Simulation summary

compound, system, theory, remark, result
amorphous In-Ga-Zn oxide (In:Ga:Zn = 1:1:4), "Zn atom (bonded to 4 O; 2.30 Å from the defect) at an O vacancy holding one H (charge -1; as H on metal; the missing O was bonded to 1 In and 2 Zn; nearest metals Zn at 1.6 Å, Zn at 1.8 Å, In at 1.8 Å, Zn at 2.8 Å and In at 2.9 Å)", r2SCAN, "not checked against measurements; a learned potential made the glass; metals trap two of the electrons, and in HSE06 such forms are almost never as stable as charge +1; without the cell's charged background, about 0.2 eV higher per unit of positive charge; with the core hole its sign may differ", initial-state Zn 1s binding-energy shift (relative to its element's mean in the defect-free film) -0.10 eV; initial-state Zn 1s binding-energy shift (relative to the same atom without the defect) -0.17 eV
tetragonal (P42/nmc) ZrO2 with Y on 12.5% of the cation sites and compensating vacancies on 3.12% of the O sites, "clamped to the polar phase's (001) plane at -2% biaxial strain, in its own lowest orientation, one quasi-random Zr28Y4O62 cell", PBEsol, the same calculation in r2SCAN+rVV10 missed its lab check; a more distorted form of the stress-free polar phase is lower, energy relative to the polar Pca21 film -60.7 meV per formula unit
isolated Co adatom on Mo(110) with 25% Mn in the top layer, -, transition-state theory on RPBE with PBEsol's prefactor, not checked against measurements; the added element's arrangement is assumed, rate per path of hopping in the easiest direction (25 °C) 26000 s⁻¹; rate per path of hopping in the easiest direction (100 °C) 1e+06 s⁻¹; rate per path of hopping in the easiest direction (250 °C) 7.1e+07 s⁻¹; rate per path of hopping in the easiest direction (400 °C) 7.3e+08 s⁻¹
AlCl4* → AlCl3* + Cl* step on a θ-CuAl2(101) slab with mixed Al/Cu termination, -, harmonic transition-state theory on RPBE//rev-vdW-DF2, -, "log10 of the forward rate constant in s⁻¹ (200 °C) 9.2; log10 of the forward rate constant in s⁻¹ (300 °C) 9.7; log10 of the forward rate constant in s⁻¹ (400 °C) 10.1; log10 of the backward rate constant in s⁻¹ (300 °C, per site at unit coverages) 5.2"